DFT results

crystal, space group, functional, elastic constant C44 [GPa], Poisson's ratio (Hill average), longitudinal speed of sound in a polycrystal [km/s], transverse speed of sound in a polycrystal [km/s], elastic Debye temperature [K]
tetragonal Pr₂SnAu₂, P4/mbm, PET-OMat-S (machine-learned potential), 29.22, 0.328, 3.206, 1.621, 181.8